DFT results

With DFT (PBE), we obtain for tetragonal LaSbTe in No. 139 an E_form of -1.26 eV per atom.
With r2SCAN meta-GGA, we obtain for tetragonal CsPdF3 in No. 140 an atomic volume of 17.9 A^3/atom.
With HSE06 hybrid DFT, we obtain for MnSi2O5 in C2/c a calculated E_g of 5.26 eV.
Calculations on Lu4O5S in P-3m1 with DFT (PBE) yield an atomic volume of 14.3 A^3/atom.